Computed values

rock-salt MgSe in No. 225, -4.5% [111] uniaxial strain | DFT (r2SCAN) | volume: 20 Å³ per atom
IrPt5Ni3 in No. 157 | DFT (LDA) (remark: doubtful: the smearing may have much effect on the result) | net magnetic moment: 0.3 μB per atom
La2InGa3Al4 in No. 38, -1.6% [001] uniaxial strain | hybrid DFT (HSE06) | volume: 21 Å³ per atom
V3Pd2 in No. 139 | PET-OMat-S (machine-learned potential) | lowest optical phonon at the zone centre (negative if imaginary): 92.98 cm⁻¹